| Formula | Symmetry | Case | Functional | Remark | Result |
|---|---|---|---|---|---|
| SrRh2Sn2 | I4/mmm | (101) surface, 4.1 Å film | LDA | doubtful | D(E) averaged from about 0.2 eV below to about 0.2 eV above EF 0.872 states/eV per atom |
| In2Te | Cmcm, orthorhombic | (010) face, 19.4 Å film | HSE06 | doubtful | work function 4.48 eV |
| UCuGa | P63/mmc, hexagonal | (10-10) face, 4.0 Å film | PET-OMat-S (machine-learned potential) | - | surface energy per unit area 1.33 J m-2 |
| VO3 | C2/m, monoclinic | - | HSE06+D3(BJ) | doubtful: a hybrid seldom loses a moment, so this one has probably kept a false state from its start | calculated largest spacing between adjacent energy levels near the Fermi level 1.805 eV; calculated gap between the highest occupied and lowest unoccupied levels 1.539 eV; maximum local spin moment 0.002 μ_B |
| PbZnSeTe | P3m1, trigonal | - | r²SCAN+D3(BJ) | - | mh* (harmonic average over directions) 0.389 m_0 |
| BeZnS2 | Cm, monoclinic | (010) face, 3.6 Å film | r²SCAN | - | calculated bandgap 4.23 eV |
| DyAu2In | Fm-3m | - | BEEF-vdW | - | D(E) averaged from about 0.4 eV below to about 0.4 eV above EF 1.490 states/eV per atom; electron spin polarization in an energy window around EF -72.69 %; maximum local spin moment 4.526 μ_B |
| BaPdCl4 | Pbcn | (010) surface, 18.6 Å film | HSE06 | - | calculated smallest valence-to-conduction band gap at the same k-point 3.163 eV |